Computed values

Task: estimate the PBE+D2 result for a 2D form of InTe.
Answer: E_vac − E_CBM 3.8 eV

Q: What does DFT (PBEsol) give for a sheet of GeSb2Te4 (remark: doubtful)?
A: The E_vac − E_CBM is 4.7 eV.

Q: What does DFT (PBE) give for a sheet of ScFeCl6 (+2% biaxial strain in its plane)?
A: The E_vac − E_CBM is 6.5 eV.

Q: What does DFT (PBE) give for a 2D form of SnCdSSe (same cell size and shape as SnGeSSe)?
A: The E_vac − E_CBM is 3.9 eV.

Q: What does r2SCAN meta-GGA give for a 2D form of SnS2?
A: The E_vac − E_CBM is 5.2 eV.

Task: estimate the SCAN result for a sheet of SnPtSe4 (on the lattice of SnPtS4).
Answer: E_vac − E_CBM 4.6 eV

Task: estimate the HSE06@PBE result for a 2D form of InS (uniaxial strain εxx = +1.5%, x ∥ shortest lattice vector).
Answer: E_vac − E_CBM 4.2 eV

Task: estimate the optB88-vdW result for a sheet of CdZnCl4.
Answer: E_vac − E_CBM 4.2 eV